Calculated properties

| crystal | system | method | remark | electromechanical coupling coefficient k_t² [%] |
|---|---|---|---|---|
| Zn/Nb co-substituted wurtzite GaN with cation-site fractions of 8.33% Zn and 4.17% Nb | stress-free, one quasi-random Ga42Zn4Nb2N48 cell | DFT (PBEsol) | not checked against measurements | 1.8 |